First-principles data

CdGa2SiAs4 (space group I-42m), (110) slab, against: TiO2; HSE06, with the vacuum from r2SCAN+rVV10; HSE06 depth of the valence band maximum below the vacuum level 5.35 eV; HSE06 electron affinity 4.09 eV
LiMn2(PO4)2·2H2O (space group P1); r2SCAN+U; heat of formation -2.02 eV/atom
CuZnGa2Si3BN8 (space group Pc); DD-RSH-CAM with spin-orbit coupling; offset of the lowest direct gap above the band gap calculated with DD-RSH-CAM 0.05 eV
CsNaGeSi5As6 (space group P21/m); r²SCAN; heat of formation -0.30 eV/atom
cubic BAs (space group F-43m), interstitial H; the study of a defect in DD-RSH-CAM (with r2SCAN+rVV10's lattice and size correction); donor level below the CBM (DD-RSH-CAM) 1.04 eV; defect acceptor level above the VBM (DD-RSH-CAM) 1.16 eV; min(E_T − E_V, E_C − E_T) for the deepest defect level in DD-RSH-CAM 0.76 eV; ΔE_form(H_i, q = +1, E_F = E_VBM) from DD-RSH-CAM with a H2(g) reservoir 2.33 eV
TaMoSi2N5 (space group P3m1); r²SCAN; V/N 10.7 Å^3/atom
In3W2Te3Se4 (space group P-6); HSE; calculated electronic band gap 1.21 eV
Ni2InSb (space group Pmma), (010) slab; RPBE; adsorption energy of atomic hydrogen at the GGA-RPBE level -0.46 eV
NaPtSc6I12 (space group R-3); r2SCAN+rVV10; volumetric mass density 5.03 g cm⁻³; decomposition energy ΔE_d (compound minus competing phases) 6 meV/atom; atomisation energy per atom 3.87 eV/atom
CsLaOs4Si4 (space group P4/mmm), (001) slab; GGA-PBEsol; workfunction 1.39 eV
CaAuC4 (space group Pmma); r²SCAN; bulk modulus K 97 GPa
beta-NaFeO2-type ZnGeN2, start: r²SCAN; G0W0@r2SCAN; lowest direct r2SCAN+G0W0 bandgap 3.45 eV; E_g,dir − E_g (G0W0 on r2SCAN) 0.00 eV; vs observed: band gap 3.3 eV (orthorhombic, direct)
Sn6SiO8 (space group P63mc); HSE; electron Fermi-surface complexity factor calculated with the HSE06 hybrid functional 3; HSE06 electron effective mass along the lightest direction 0.45 mₑ; HSE06 electron effective mass along the heaviest direction 0.55 mₑ; smallest HSE06 direct gap between the first and second conduction bands near the band edge 0.55 eV; assured HSE06 conduction-band complexity factor 1.6; assured electron DOS mass m_de calculated with the HSE06 hybrid functional 0.63 mₑ
AgGa3Te5 (space group P213); HSE; calculated electronic band gap 1.10 eV
NbO(AsO4) (space group P4/n), neutral vacancy on the oxygen sublattice (VO); r2SCAN0; change in total supercell magnetisation on introducing a vacancy 0.00 μ_B
La9C48O8 (space group P-3m1); r2SCAN+rVV10; volumetric mass density 4.53 g cm⁻³; decomposition energy ΔE_d (compound minus competing phases) 86 meV/atom; atomisation energy per atom 7.38 eV/atom; N(E_F) 0.17 per eV per atom
Mn5As4 (space group Cmc21), (010) slab; r²SCAN; workfunction 4.23 eV
Ta3BeB5 (space group R32), hydrogen in an interstitial position (H(i)); r²SCAN; interstitial hydrogen binding energy -2.06 eV; relaxation volume of one H interstitial 2.7 Å³; change in total magnetization of the cell upon insertion of one H atom 0.00 μ_B
Ca7CuZn8O16 (space group Pmn21); GGA-PBEsol; V/N 11.7 Å^3/atom
ScNb2Tc2 (space group I4/mmm), (110) slab; r²SCAN; surface energy γ 2.33 J m⁻²
Ca4SiTe2 (space group Cc), (021) slab; r²SCAN; surface energy γ 0.58 J m⁻²
La4O5Te (space group P-3m1); HSE; calculated electronic band gap 2.02 eV
Ca7Cu8NiO16 (space group Amm2); r2SCAN+U; bulk modulus K 119 GPa
TlIn11Hf2(BO3)14 (space group R-3); r²SCAN; volumetric mass density 5.73 g cm⁻³; decomposition energy ΔE_d (compound minus competing phases) 14 meV/atom; atomisation energy per atom 5.94 eV/atom
Sr2ZnO3 (space group Immm); r²SCAN; V/N 14.9 Å^3/atom
Ti7TaO16 (space group P-42m); r²SCAN; V/N 11.6 Å^3/atom
BeSi4O9 (space group Aem2); r²SCAN; magnetization M 0.00 μ_B/atom
Ni5InTe2 (space group I4/mmm); r²SCAN; heat of formation -0.17 eV/atom
NbS (space group P4/nmm), (001) surface; r2SCAN+rVV10; workfunction 4.07 eV
TaPt5 (space group Cmmm), no spin; r²SCAN; heat of formation -0.57 eV/atom
CrSi2P4 (space group R3m); r²SCAN; V/N 18.8 Å^3/atom
LiGdHg30Se8S24 (space group P1); HSE; calculated electronic band gap 0.76 eV